First-principles data

With transition-state theory on rev-vdW-DF2//r²SCAN+rVV10, we obtain for the reaction MoO2Cl2 → MoO2Cl* + Cl* on amorphous HfO$_2$ with 6.7 × 10¹⁴ F atoms/cm² (10 Pa gas pressure, 1.19 nm² cell) (remark: this method missed its lab check on sticking probabilities; includes a rearrangement of the surface; one patch of a glass that a learned potential made; the slab has a lower form; with estimated vibrations) a log10 k$_{fwd}$ (k$_{fwd}$ in s⁻¹, adsorbed reactant) at 250 °C of 0.4.
Calculations on MoCl5 adsorbed on a full inhibitor layer of acetone (bound by acetone → C3H5O* + ½ H2; 4.7 per nm²) on clean W(110) (10 Pa gas pressure, 1.48 nm² cell) with transition-state theory on rev-vdW-DF2//r²SCAN+rVV10 (remark: not checked against measurements; each molecule is taken to wait as the bound ion; the adsorbed precursor is ionized, so this holds only at about one per cell; with estimated vibrations) yield a log10 of the equilibrium fractional coverage of the molecular (non-dissociated) precursor state at 400 °C, ignoring its reactions of -2.4.
With ωB97M-V//r²SCAN+rVV10, we obtain for the reaction O-H* + CoCp(CO)2 → O-Co(CO)2* + CpH (CoCp(CO)2 = dicarbonyl(cyclopentadienyl)cobalt) at a full inhibitor layer of bis(dimethylamino)dimethylsilane (bound by SiMe2(NMe2)2 + H* → SiC4H12N* + C2H7N; 2.1 per nm²), less one molecule per cell, on non-crystalline SiO$_2$ with 4.1 surface OH groups per square nanometer (simulation cell cross-section 1.45 nm²) (remark: not checked against measurements; one patch of a glass that a learned potential made; the reference layer relaxed to a lower form; the slab has a lower form) a TS energy relative to separated reactants of 1.63 eV, an activation barrier from the adsorbed state of 2.35 eV, an E$_{TS}$(inhibited) − E$_{TS}$(uninhibited), each at its best site of 0.58 eV, a reaction energy from the separated reactants to the adsorbed products of 0.53 eV and an energy of the separated products relative to the separated reactants of 0.97 eV.
Calculations on the reaction [C8H17S]* + MoCl5 → Cl* + [C8H17S]MoCl4 at a full inhibitor layer of 1-octanethiol (bound by OctSH → C8H17S* + ½ H2; 5.6 per nm²), less one molecule per cell, on pristine TiN(100) (simulation cell cross-section 1.78 nm²) with r²SCAN+rVV10 (remark: not checked against measurements; the reference layer relaxed to a lower form) yield an energy of the separated products relative to the separated reactants of 0.13 eV.